Computed values

perovskite SrTiO3 with 1 Sr substituting for Ti and 1 O vacancy per 8 formula units, stress-free, lowest-energy arrangement identified; r²SCAN+rVV10 (remark: not checked against measurements); energy relative to 0.875 perovskite SrTiO3 + 0.25 rock-salt SrO 372.6 meV per formula unit